{"compound": "SiH3F* on the Si-terminated hexagonal MoSi2(10-11) surface", "method": "rev-vdW-DF2", "F-Si bond length within the adsorbate [Å]": 1.61, "longest Si-H bond length within the adsorbate [Å]": 1.50}
{"compound": "SiH3F adsorbed on the (111) facet of CoSi2 with Si as the terminating layer", "method": "rev-vdW-DF2", "F-Si bond length within the adsorbate [Å]": 1.61, "Si-H bond length within the adsorbate [Å]": 1.49}
{"compound": "SiClF3 adsorbed on the (10-12) facet of TaSi2 with Si as the terminating layer", "method": "rev-vdW-DF2", "F-Si bond length within the adsorbate [Å]": 1.58, "Si-Cl bond length within the adsorbate [Å]": 2.01}
{"compound": "SiCl3F adsorbed at the (011) face of IrSi with Si termination (axis convention b < a < c)", "method": "rev-vdW-DF2", "F-Si bond length within the adsorbate [Å]": 1.59, "Si-Cl bond length within the adsorbate [Å]": 2.03}